O at the [1-10] Σ11 (332) symmetric tilt grain boundary in bcc Mo, on a Mo site at a distance of 0.8 Å from the grain boundary plane, 1 solute atom per 0.93 nm² of boundary by DFT (r2SCAN) (remark: this method missed its lab check; the solute relaxes over 1 Å off that site) => E_seg vs. interstitial solute in bulk Mo (E_seg < 0: segregation favored) -1.27 eV